| Formula | Theory | Remark | Result |
|---|---|---|---|
| loss of a C atom from CC(O)O* to the Ir(211) surface, leaving CO2* + C* | harmonic transition-state theory on rev-vdW-DF2 | this method missed its lab check on barriers | log₁₀ of the forward rate constant k_f (s⁻¹) at 200 °C 3.1; log₁₀ of the forward rate constant k_f (s⁻¹) at 300 °C 5.1; log₁₀ of the forward rate constant k_f (s⁻¹) at 400 °C 6.4; log10 of the backward rate constant in site⁻¹ s⁻¹ at 300 °C and unit coverages 3.8 |
| the reaction AlH2Cl* → AlHCl* + H* on Mo(110) | harmonic transition-state theory on r²SCAN+rVV10//rev-vdW-DF2 | the same calculation in rev-vdW-DF2 missed its lab check on barriers | log₁₀ of the forward rate constant k_f (s⁻¹) at 200 °C 12.7; log₁₀ of the forward rate constant k_f (s⁻¹) at 300 °C 12.7; log₁₀ of the forward rate constant k_f (s⁻¹) at 400 °C 12.7; log10 of the backward rate constant in site⁻¹ s⁻¹ at 300 °C and unit coverages 9.8; log10 of the fraction of gas-phase collisions with the surface that lead to reaction at 300 °C 0.0 |
| H-transfer step from adsorbed CH3CH(CH3)CH(CH3)CH3 to the Ru(10-15) surface, CH3CH(CH3)CH(CH3)CH3* → CH3CH(CH3)C(CH3)CH3* + H* | harmonic transition-state theory on optB88-vdW//rev-vdW-DF2 | the same calculation in rev-vdW-DF2 missed its lab check on barriers | log₁₀ of the forward rate constant k_f (s⁻¹) at 200 °C 7.7; log₁₀ of the forward rate constant k_f (s⁻¹) at 300 °C 8.5; log₁₀ of the forward rate constant k_f (s⁻¹) at 400 °C 9.0; log10 of the backward rate constant in site⁻¹ s⁻¹ at 300 °C and unit coverages 5.8; log10 of the fraction of gas-phase collisions with the surface that lead to reaction at 300 °C -0.2 |
| loss of a C atom from CCCC* to the Rh(111) surface, leaving CCC* + C* | harmonic transition-state theory on r²SCAN+rVV10//rev-vdW-DF2 | the same calculation in rev-vdW-DF2 missed its lab check on barriers; the slab's lower magnetic state isn't used | log₁₀ of the forward rate constant k_f (s⁻¹) at 200 °C 0.3; log₁₀ of the forward rate constant k_f (s⁻¹) at 300 °C 2.4; log₁₀ of the forward rate constant k_f (s⁻¹) at 400 °C 4.0; log10 of the backward rate constant in site⁻¹ s⁻¹ at 300 °C and unit coverages -1.4 |